Simulation summary

crystal  space group  method  result  measured
Rb2Pu(BO3)2  No. 166  r2SCAN  magnetic moment 0.36 μB/atom  -
MgMn4O8  P-1  r2SCAN + SOC  magnetic anisotropy constant 1.05 MJ/m³; magnetic anisotropy energy 0.24 meV per magnetic atom  -
nowackiite (Cu6Zn3As4S12)  -  r2SCAN  mean Bader charge (Cu) 0.55 e; mean Bader charge (Zn) 0.95 e; mean Bader charge (As) 0.76 e; mean Bader charge (S) -0.76 e  -
Ti5NbPd4  P4/mmm  r2SCAN  log moment slope with log volume 4.30; hydrostatic bulk modulus 148 GPa  -
Mg2FePt9  No. 123  r2SCAN  log moment slope with log volume 0.67; hydrostatic bulk modulus 218 GPa  -
AuBrF6  No. 4  r2SCAN+rVV10  hole mass (at 2° from c) 3.7 m_e; hole mass (along b) 5.1 m_e; hole mass (at 2° from the normal to the bc plane) 10 m_e  -
KPt4B4  No. 87  r2SCAN  states at the Fermi level per eV per atom of its element (Pt 5d) 0.27; states at the Fermi level per eV per atom of its element (B 2p) 0.27  -
Ca3YPt4  No. 139  r2SCAN  bulk modulus 85 GPa  -
C10H10N4PtS4  P-1  r2SCAN+rVV10  hole mass (at 5° from a) 14 m_e  -
Li2TlAsS4  I-42m  HSE06  theoretical least direct gap 2.36 eV; theoretical band gap with spin-orbit coupling 2.23 eV; theoretical least direct gap with spin-orbit coupling 2.35 eV  -
SbPO4  Cmcm  r2SCAN  energy above hull 56 meV/atom; cohesive energy 4.85 eV/atom; density 4.32 g/cm³; formation energy with spin-orbit coupling -1.961 eV/atom  SbPO4 (P21/m): density 4.45 g/cm³ (X-ray density)
NaMnBrCl2  No. 63  HSE06  theoretical least direct gap 4.80 eV  -